DFT results

With r²SCAN, we obtain for cubic Be4O(SO4)3 (F-43c) an electronic permittivity of 2.01.